DFT results

DFT-LDA gives cubic GaNbTi2 (Fm-3m, no. 225) a volume of 15.4 Å³/atom.
HSE06 hybrid DFT predicts that tetragonal ZnCuPb2O4 (P4/mmm, no. 123) has a volume of 16.0 Å³/atom.